compound	space group	system	experimental value	method	calculated energy gap [eV]
NbMn intermetallic	Cmmm, No. 65	-	-	PW91	0.00
4H-SiC	P63mc	started as P63mc (form 2)	band gap 3.27 eV (4H, 298 K)	HSE06+D4	3.17
platinum palladium tin silicide (PtPdSnSi)	Pmc2$_1$, No. 26	-0.5% biaxial strain in the (010) plane	-	DFT-PBEsol	0.00
Hf$_2$Se$_3$Te	P$\bar{3}$m1, No. 164	P-3m1 order with 25% unlike pairs	-	PBE+D3(BJ)	0.00